| formula | symmetry | case | method | remark | ionization energy [eV] |
|---|---|---|---|---|---|
| sodium lanthanum chloride (Na$_3$LaCl$_6$) | R-3 | (11-20) facet, 7.0 Å film | PBEsol+D3(BJ) | - | 6.75 |
| lithium lanthanum silver phosphide (LiLaAg$_2$P$_2$) | - | thin (10-10)-oriented layer, about 15 Å thick (on the ordered crystal's own axes) | DFT-r2SCAN | - | 4.61 |
| Li2CaBr4 | C2/m | (110) surface, 12.1 Å film | PBEsol+D3(BJ) | - | 6.78 |
| (10-10)-oriented AlSiO$_3$ surface | P-31m | 16.4 Å film | rev-vdW-DF2 | - | 6.12 |
| molybdenum nitride (Mo$_2$N$_3$) | Cm | (010) facet, 4.3 Å film | DFT-HSE06 | - | 3.88 |
| Ba2Se3 | P-1 | (010) surface, 14.7 Å film | DFT-PBEsol | - | 3.60 |
| (11-20)-oriented SnGe$_4$S$_4$Te surface | R3m | 7.8 Å film | DFT-HSE06 | - | 5.09 |
| (010)-oriented GaAlBAs$_3$ surface | Cm | 3.8 Å film | DFT-HSE06 | - | 5.79 |
| CaCu2S2 | P-3m1 | (11-20) surface, 7.7 Å film | DFT-HSE06 | - | 4.61 |
| (101)-oriented scheelite-type yttrium orthovanadate surface | - | 4.6 Å film | r2SCAN+rVV10 | - | 7.26 |
| (100)-oriented α-yttrium fluorosulfide surface | P4/nmm | 9.3 Å film | r2SCAN+D3(BJ)+SOC | - | 5.73 |
| Rb$_2$CdF$_2$Cl$_2$ | - | thin (100)-oriented layer, about 9 Å thick (on the ordered crystal's own axes) | DFT-HSE06 | - | 7.09 |
| zirconium mercury sulfide (ZrHgS$_2$) | C2/c | (100) facet, 9.3 Å film | DFT-r2SCAN | - | 5.39 |
| potassium iridium sulfide (KIrS$_2$) | R3m | (11-20) facet, 9.2 Å film | DFT-HSE06 | - | 3.90 |
| (001)-oriented cesium plutonyl chloride surface | C2/m | 17.7 Å film | DFT-HSE06 | - | 7.65 |
| MoTlOI$_4$ | C2 | freestanding sheet, 2 layers | HISS | not the ground state | 6.47 |
| (001)-oriented dicalcium silicate surface | C2/c | 8.9 Å film | DFT-r2SCAN | - | 6.75 |
| lanthanum thallium iodide (LaTlI) | P-3m1 | freestanding sheet, 2 layers | r2SCAN+D3(BJ) | - | 4.08 |
| Hf$_2$Zr$_3$S$_7$Se$_3$ | - | vanadium dopant on a Hf site (next to 2 S and 4 Se) in a sheet, 1 in 4 | vdW-DF-C09 | - | 5.82 |
| YbAl2Ge2 | P-3m1 | (0001) surface, 6.7 Å film | DFT-HSE06 | - | 4.45 |
| strontium gold phosphide (SrAuP) | Immm | (100) facet, 4.3 Å film | r2SCAN+SOC | - | 3.77 |
| (100)-oriented Cd$_4$SSe$_2$Te surface | I-42m | 6.1 Å film | DFT-r2SCAN | - | 6.22 |
| LiInSe2 | R-3m | (10-10) surface, 5.6 Å film | DFT (LDA) | - | 4.86 |
| Rb2NaNiF6 | Fm-3m | (110) surface, 11.8 Å film | DFT-HSE06 | doubtful: the result may owe much to the strain of another method's geometry | 7.73 |
| InAl3AsSb3 | Cm | (010) surface, 4.3 Å film | HSEsol | - | 5.64 |
| (010)-oriented beta-SrHN surface | - | 9.7 Å film | HSEsol | - | 3.26 |
| (10-10)-oriented scandium(III) sulfide surface | R-3c | 3.7 Å film | DFT-HSE06 | - | 7.05 |
| SnSeS | - | sheet | DFT (LDA) | - | 6.27 |
| lanthanum iridium oxide (LaIrO$_4$) | P2$_1$/c | (001) facet, 3.7 Å film | BLYP | - | 4.17 |
| (11-20)-oriented YTlSeTe surface | P-6m2 | 10.5 Å film | DFT-HSE06 | - | 4.62 |
| Bi$_2$Sb$_4$Se$_4$Te$_5$ | Cm | freestanding sheet, 2 layers | HISS | doubtful | 5.09 |
| strontium vanadium nitride (Sr$_2$VN$_3$) | C2/c | (001) facet, 18.3 Å film | DFT-PBEsol | - | 3.99 |